DFT results

- RbCu2TaS4 (rubidium copper tantalum sulfide) [Pma2, No. 28]: r2SCAN with independent particles and HSE06's gap high-frequency dielectric constant ε_∞ in the independent-particle approximation 4.72, Abbe number (ν_d) 11.9, polarization-dependent absorption edge shift 0.03 eV, theoretical maximum solar cell efficiency for a film 500 nm thick 1.5 %, absorption coefficient at 589 nm 0.00 per μm